First-principles data

Mg3YPd4 (P4/mmm), neutral Mg vacancy (site 3 of 3), 32-atom cell; DFT (PBEsol); N(E) within ~0.4 eV of E_F: 0.408 states/eV per atom
monoclinic TaW3S4Se4 (Cm, monoclinic), Sb-on-Se substitution (Sb_Se) (site 1 of 4), 25% Sb doping; HSEsol; N(E) within ~0.4 eV of E_F: 0.154 states/eV per atom